Calculated properties

Formula  Symmetry  Method  Main component V_zz of the EFG tensor at Ti [×10²¹ V/m²]  Asymmetry parameter η of the Ti EFG tensor  Ti quadrupolar coupling constant C_Q (absolute value) [MHz]  Highest zero-field quadrupole resonance frequency of the Ti nuclei [MHz]
TiPaRbO5  #15  r²SCAN  -1.61  0.51  9.61  2.00